Calculated properties

[DFT (PBEsol)] Li2NiIn in F-43m: E_form = -0.21 eV per atom
[MACE-MPA-0 (machine-learned potential)] monoclinic ordered Ga0.5Al0.5P0.25Sb0.75 in C2: G_VRH = 29.21 GPa, isotropic Young's modulus in the Voigt–Reuss–Hill (VRH) scheme = 74.60 GPa, Poisson's ratio (Voigt–Reuss–Hill average) = 0.277, Vickers hardness HV from an empirical formula = 4.411 GPa, polycrystalline P-wave velocity = 4.580 km/s, aggregate shear-wave velocity VS = 2.543 km/s